DFT results

Task: estimate the r2SCAN result for the (0001) Mn5Si3-type Ti5Si3 surface.
Answer: surface energy 2.1 J/m²

Task: estimate the HSE06 result for Ag2ZnIn2S5 (Cm, monoclinic).
Answer: calculated least direct gap 1.27 eV

Task: estimate the HSE06 result for Na2TlCl3 (P-3m1, trigonal).
Answer: calculated band gap 4.2 eV

Task: estimate the Boltzmann equation in r2SCAN result for Cu2WO4 (P-1, triclinic) (remark: relaxed again to a b axis 6% shorter than its try's).
Answer: share of the lattice thermal conductivity that is tunnelling between modes at 300 K by the Boltzmann equation in r2SCAN 30.19 %, ratio of the best direction's lattice thermal conductivity to the worst's at 300 K by the Boltzmann equation in r2SCAN 2.33, lattice thermal conductivity in its worst direction at 300 K by the Boltzmann equation in r2SCAN 0.72 W/(m K), mean width of the phonons, as a share of their frequency, at 300 K by the Boltzmann equation in r2SCAN 4.01 % and mean lattice thermal conductivity at 300 K by the Boltzmann equation in r2SCAN 1.20 W/(m K)